Calculated properties

- a-InGaZnO4 (low density, 5.24 g/cc), Zn atom (bonded to 3 O and 1 H; to 4 O without the defect; 1.65 Å from the defect) at an O vacancy holding one H (charge -1; as H on metal; the missing O was bonded to 1 Ga and 2 Zn; nearest metals Zn at 1.6 Å, Ga at 1.7 Å, Zn at 2.1 Å, Zn at 2.8 Å and Zn at 3.7 Å): r²SCAN (remark: not checked against measurements; a learned potential made the glass; it may ionize in a larger cell; metals trap two of the electrons, and in HSE06 such forms are almost never as stable as charge +1; without the cell's charged background, about 0.2 eV higher per unit of positive charge; with the core hole its sign may differ) initial-state Zn 1s binding-energy shift (relative to its element's mean in the defect-free film) 0.07 eV, initial-state Zn 1s binding-energy shift (relative to the same atom without the defect) -0.19 eV